Computed values

Within r²SCAN+rVV10, Yb2La2Te5 (Pnma) is found to have a ΔE_f of -1.84 eV/atom.

La2Sn2O5 (Pnma) was studied in r²SCAN+rVV10, where its volume equals 17.2 Å3/atom.

Li4FeNbSi2O11 (Pm) was studied in r2SCAN meta-GGA, where its maximum local magnetic moment equals 3.79 μB, its spontaneous magnetization equals 0.00 T and its FM stabilisation energy against the most favourable competing order equals -71.8 meV per magnetic atom.

Within r²SCAN+U, CoScZrO5 (P-1) is found to have a D_calc of 5.29 g/cm3 and an energy relative to competing phases of 67 meV per atom.

Within r2SCAN meta-GGA, OsMn3B (P4mm) is found to have a magnetic moment per atom of 0.00 μB/atom.

Within r2SCAN meta-GGA, LiNbFe2P2 (P21/m) is found to have a volume of 13.0 Å3/atom.

Within r²SCAN+U, WCu3O5 (Pm) is found to have a calculated minimum vertical gap between the valence and conduction bands of 0.40 eV.

V2NiO5 (Cmcm) was studied in r²SCAN+U, where its magnetic moment per atom equals 0.00 μB/atom.